Simulation summary

Compound; System; Method; Remark; Result
cluster of 2 Mg atoms on the clean β-Mo2N(001) surface; most stable isomer lying flat on the surface; GGA-PBEsol; -; "shortest Mg-Mg distance within the cluster 3.09 Å; shortest distance to a surface N atom 2.10 Å; net Bader charge on the cluster 1.86 e; net Hirshfeld spin moment on the cluster 0.0 μB; adhesion energy against the free cluster frozen in this shape (positive if bound) 3.80 eV"
a 4-atom Mg cluster on Ir(111); lowest heaped or upright form; r²SCAN+rVV10; -; "shortest Mg-Mg distance within the cluster 3.03 Å; shortest distance to a surface Ir atom 2.55 Å; net Bader charge on the cluster 3.41 e; net Hirshfeld spin moment on the cluster 0.9 μB; adhesion energy against the free cluster frozen in this shape (positive if bound) 7.81 eV"
Mg_3 cluster on the clean TiN(100) surface; most stable isomer lying flat on the surface; r²SCAN+rVV10; -; "shortest Mg-Mg distance within the cluster 2.95 Å; shortest distance to a surface N atom 2.13 Å; net Hirshfeld spin moment on the cluster 0.2 μB; adhesion energy against the free cluster frozen in this shape (positive if bound) 3.76 eV"
Mg_4 cluster on the clean InP(110) surface; most stable isomer lying flat on the surface; r²SCAN+rVV10; the flat form isn't level; "shortest Mg-Mg distance within the cluster 2.87 Å; shortest distance to a surface P atom 2.46 Å; net Hirshfeld spin moment on the cluster 0.0 μB; adhesion energy against the free cluster frozen in this shape (positive if bound) 6.06 eV"
Rh(111)-supported Mg4 cluster; most stable isomer lying flat on the surface; GGA-PBEsol; -; "shortest Mg-Mg distance within the cluster 3.09 Å; shortest distance to a surface Rh atom 2.50 Å; net Bader charge on the cluster 4.39 e; net Hirshfeld spin moment on the cluster 0.0 μB; adhesion energy against the free cluster frozen in this shape (positive if bound) 9.69 eV"
Mg_3 cluster on clean NiSi(010), Miller index in the Pnma setting (b = shortest axis); most stable isomer lying flat on the surface; r²SCAN+rVV10; "the thin slab distorts; the surface is metastable, as it has a lower form"; "shortest Mg-Mg distance within the cluster 3.18 Å; shortest distance to a surface Ni atom 2.51 Å; net Bader charge on the cluster 4.35 e; net Hirshfeld spin moment on the cluster 0.0 μB; adhesion energy against the free cluster frozen in this shape (positive if bound) 7.68 eV"
a 5-atom Mg cluster on bare CoSi2(111), ending in a Si-Co-Si trilayer; lowest flat-lying form; r²SCAN+rVV10; -; "shortest Mg-Mg distance within the cluster 2.83 Å; shortest distance to a surface Co atom 2.53 Å; net Bader charge on the cluster 6.19 e; net Hirshfeld spin moment on the cluster 0.1 μB; adhesion energy against the free cluster frozen in this shape (positive if bound) 11.44 eV"
Mg_2 cluster on the clean TaC(100) surface; most stable isomer lying flat on the surface; r²SCAN+rVV10; -; "shortest Mg-Mg distance within the cluster 3.02 Å; shortest distance to a surface C atom 2.18 Å; net Hirshfeld spin moment on the cluster 0.0 μB; adhesion energy against the free cluster frozen in this shape (positive if bound) 3.24 eV"